DFT results

Crystal & Space group & Case & Theory & Heat-carrier mean free path (median) [nm] & Median group speed of heat-conducting phonon modes [km/s] & Median lifetime of heat-carrying phonons [ps] \\
\hline
La$_2$MgZrO$_6$ & P2$_1$/c, #14 & calculated at 300 K & r2SCAN & 55 & 3.1 & 15 \\